Computed values

Fe2Co3Ni3 in P-4m2 was studied in DFT (LDA), where its length of lattice vector a equals 3.462 angstrom, its c lattice constant equals 6.806 angstrom, its mass per unit volume equals 9.456 g/cm^3, its average nearest-neighbor distance equals 2.420 angstrom, its distance from cobalt to the closest atom in its first coordination shell equals 2.419 angstrom and its largest Co–ligand distance in the first coordination shell equals 2.448 angstrom. NiFeSi$_2$O$_6$ in C2/c was studied in PBE+U, where its length of lattice vector a equals 9.646 angstrom, its unit cell dimension b equals 9.006 angstrom, its c lattice constant equals 5.121 angstrom and its β (conventional cell) equals 104.8 deg. Within DFT-PBE, Ni$_6$MnTi$_4$Hf in P$\bar{3}$m1 is found to have a length of lattice vector a of 4.899 angstrom and a c lattice constant of 7.899 angstrom. CuPdNiGa in F-43m was studied in DFT-PBE, where its length of lattice vector a equals 5.941 angstrom, its mass per unit volume equals 9.453 g/cm^3, its average nearest-neighbor distance equals 2.572 angstrom, its distance from gallium to the closest atom in its first coordination shell equals 2.572 angstrom and its largest Ga–ligand distance in the first coordination shell equals 2.572 angstrom. Pd$_3$Co$_5$Si$_2$Ge$_2$ in Pmm2 (under 3 GPa pressure) was studied in DFT-PBE, where its length of lattice vector a equals 3.959 angstrom, its unit cell dimension b equals 5.226 angstrom, its c lattice constant equals 7.212 angstrom, its mass per unit volume equals 9.074 g/cm^3, its average nearest-neighbor distance equals 2.364 angstrom and its distance from cobalt to the closest atom in its first coordination shell equals 2.206 angstrom. MgCdZn4O6 in P3m1 was studied in DFT-PBEsol, where its length of lattice vector a equals 3.287 angstrom, its c lattice constant equals 16.06 angstrom, its mass per unit volume equals 5.463 g/cm^3, its average nearest-neighbor distance equals 1.985 angstrom, its distance from oxygen to the closest atom in its first coordination shell equals 1.950 angstrom and its largest O–ligand distance in the first coordination shell equals 2.214 angstrom. Within DFT-PBEsol, Ga$_3$InAl$_2$Sb$_6$ in P31m ((0001) in-plane biaxial strain of -1.2%) is found to have a length of lattice vector a of 7.474 angstrom, a c lattice constant of 7.247 angstrom, a mass per unit volume of 5.250 g/cm^3, an average nearest-neighbor distance of 2.649 angstrom, a distance from antimony to the closest atom in its first coordination shell of 2.628 angstrom and a largest Sb–ligand distance in the first coordination shell of 2.810 angstrom. Within PBE+U, AgCuMnF6 in P42nm is found to have a length of lattice vector a of 4.932 angstrom and a c lattice constant of 9.931 angstrom. Within DFT-PBE, Ge$_3$NiP$_3$ in P2$_1$ is found to have a length of lattice vector a of 6.209 angstrom, a unit cell dimension b of 5.990 angstrom, a c lattice constant of 13.30 angstrom and a β (conventional cell) of 90.20 deg. Within DFT-r2SCAN, Cu2TlSe2 in I4/mmm is found to have a length of lattice vector a of 3.857 angstrom, a c lattice constant of 14.31 angstrom, a mass per unit volume of 7.636 g/cm^3, an average nearest-neighbor distance of 2.644 angstrom, a distance from selenium to the closest atom in its first coordination shell of 2.450 angstrom and a largest Se–ligand distance in the first coordination shell of 2.450 angstrom. When it is measured, a = 3.857, c = 14.038 Å. NbTaAsP in Imm2 (under 5 GPa pressure) was studied in DFT-PBE, where its length of lattice vector a equals 3.363 angstrom, its unit cell dimension b equals 3.396 angstrom, its c lattice constant equals 11.47 angstrom, its mass per unit volume equals 9.624 g/cm^3, its average nearest-neighbor distance equals 2.542 angstrom and its distance from phosphorus to the closest atom in its first coordination shell equals 2.513 angstrom. Within DFT-PBE, Al$_3$InP$_4$ in P3m1 is found to have a length of lattice vector a of 3.963 angstrom, a c lattice constant of 13.04 angstrom, a mass per unit volume of 2.993 g/cm^3, an average nearest-neighbor distance of 2.406 angstrom, a distance from phosphorus to the closest atom in its first coordination shell of 2.379 angstrom and a largest P–ligand distance in the first coordination shell of 2.571 angstrom. Within DFT-r2SCAN, Hf3Zr2TiN6 in C2/m (+1.2% uniaxial strain along [001]) is found to have a length of lattice vector a of 10.03 angstrom, a unit cell dimension b of 4.490 angstrom, a c lattice constant of 6.471 angstrom, a mass per unit volume of 10.22 g/cm^3, an average nearest-neighbor distance of 2.220 angstrom and a distance from hafnium to the closest atom in its first coordination shell of 2.195 angstrom. Within DFT-r2SCAN, InAg in C2/m is found to have a length of lattice vector a of 5.112 angstrom, a unit cell dimension b of 3.561 angstrom, a c lattice constant of 4.920 angstrom, a mass per unit volume of 8.808 g/cm^3, an average nearest-neighbor distance of 2.864 angstrom and a β (conventional cell) of 110.4 deg. TiSrO$_3$ in P4/mbm ((110) in-plane biaxial strain of -0.8%) was studied in DFT-PBEsol, where its length of lattice vector a equals 5.501 angstrom, its c lattice constant equals 3.865 angstrom, its mass per unit volume equals 5.210 g/cm^3, its average nearest-neighbor distance equals 2.097 angstrom, its distance from oxygen to the closest atom in its first coordination shell equals 1.932 angstrom and its largest O–ligand distance in the first coordination shell equals 1.957 angstrom. Experimentally, unstrained TiSrO3 (cubic perovskite, Pm-3m) has a density of 5.116 g/cm³ (X-ray density). Within PBE+D3(BJ), Ti$_2$Cl$_3$I$_3$ in Pm is found to have a length of lattice vector a of 6.343 angstrom, a unit cell dimension b of 5.933 angstrom, a c lattice constant of 6.985 angstrom, a mass per unit volume of 4.105 g/cm^3, an average nearest-neighbor distance of 2.539 angstrom and a β (conventional cell) of 116.2 deg. Ir$_2$Co$_3$Cr$_3$ in P$\bar{6}$m2 ((0001) in-plane biaxial strain of -0.8%) was studied in DFT (LDA), where its length of lattice vector a equals 5.035 angstrom, its c lattice constant equals 4.034 angstrom, its mass per unit volume equals 13.45 g/cm^3, its average nearest-neighbor distance equals 2.454 angstrom, its distance from cobalt to the closest atom in its first coordination shell equals 2.455 angstrom and its largest Co–ligand distance in the first coordination shell equals 2.580 angstrom. Within DFT-r2SCAN, antifluorite Li$_2$Te in Fm$\bar{3}$m (under 1 GPa pressure) is found to have a length of lattice vector a of 6.423 angstrom, a mass per unit volume of 3.547 g/cm^3, an average nearest-neighbor distance of 2.781 angstrom, a distance from lithium to the closest atom in its first coordination shell of 2.781 angstrom, a largest Li–ligand distance in the first coordination shell of 2.781 angstrom and a relative volume variation of -3.506 %. When Li2Te (cF12, Fm-3m) at ambient pressure is measured, a = 6.51 Å. When Li2Te (fluorite, Fm-3m) at ambient pressure is measured, the density is 3.39 g/cm³ (X-ray). Within DFT-r2SCAN, SnCuAg$_2$ in Pmm2 is found to have a length of lattice vector a of 4.622 angstrom, a unit cell dimension b of 6.010 angstrom, a c lattice constant of 4.995 angstrom, a mass per unit volume of 9.525 g/cm^3, an average nearest-neighbor distance of 2.839 angstrom and a distance from copper to the closest atom in its first coordination shell of 2.836 angstrom. Within DFT-PBE, a two-dimensional structure of GaSe is found to have a length of lattice vector a of 3.814 angstrom, an average nearest-neighbor distance of 2.483 angstrom and a geometric thickness (center to center of the outermost atoms) of 4.820 angstrom. Within DFT-r2SCAN, Ti2Ta3Nb3C4 in P3m1 (-1.5% uniaxial strain along [0001]) is found to have a length of lattice vector a of 3.112 angstrom, a c lattice constant of 19.47 angstrom, a mass per unit volume of 9.815 g/cm^3, an average nearest-neighbor distance of 2.174 angstrom, a distance from carbon to the closest atom in its first coordination shell of 2.154 angstrom and a largest C–ligand distance in the first coordination shell of 2.191 angstrom. Zn$_2$AsI in P$\bar{6}$m2 (under 1 GPa pressure) was studied in DFT-PBEsol, where its length of lattice vector a equals 3.859 angstrom, its c lattice constant equals 6.620 angstrom, its mass per unit volume equals 6.467 g/cm^3, its average nearest-neighbor distance equals 2.681 angstrom, its distance from iodine to the closest atom in its first coordination shell equals 3.011 angstrom and its largest I–ligand distance in the first coordination shell equals 3.011 angstrom. Within DFT-PBEsol, rutile MgF$_2$ is found to have a length of lattice vector a of 4.639 angstrom, a c lattice constant of 3.062 angstrom, a mass per unit volume of 3.140 g/cm^3, an average nearest-neighbor distance of 1.990 angstrom, a distance from magnesium to the closest atom in its first coordination shell of 1.990 angstrom and a largest Mg–ligand distance in the first coordination shell of 2.002 angstrom. Experiment gives it a = 4.621, c = 3.052 Å (rutile) and a density of 3.18 g/cm³ (Irtran-1). Within DFT-PBE, Bi$_4$Pt in P4/nbm is found to have a length of lattice vector a of 6.722 angstrom, a c lattice constant of 6.424 angstrom, a mass per unit volume of 11.80 g/cm^3, an average nearest-neighbor distance of 2.958 angstrom, a distance from platinum to the closest atom in its first coordination shell of 2.958 angstrom and a largest Pt–ligand distance in the first coordination shell of 2.958 angstrom.